compound, system, theory, remark, result
"fluorinated monoclinic HfO2(001), with 7.6 bridging F per nm²", "F atom (bonded to Mo; F-Mo 1.83 Å) of intact adsorbed MoF6, coverage 0.95 per nm²", r²SCAN ΔSCF on r²SCAN+rVV10 geometries, "not checked against measurements; one of several forms of this termination; the surface is metastable, as it has a lower form; partly dissociated, with a bond stretched by over 18%; at best metastable, as a reacted form is lower", "F 1s binding-energy shift excluding final-state relaxation, relative to F bound to Mo in gaseous MoF₆ -0.52 eV"
bare (100)-oriented germanium surface with asymmetric dimers in a primitive (2×2) pattern, "F atom (bonded to Ge of the surface; one of 2 alike) of the adsorbed product of the step WF5* → WF4* + F* (earlier: WF6 dissociates at its bond to F), coverage 0.78 per nm²", r²SCAN ΔSCF on r²SCAN+rVV10 geometries, not checked against measurements; the product may have lower forms, "F 1s binding-energy shift excluding final-state relaxation, relative to F bound to W in gaseous WF₆ -2.83 eV"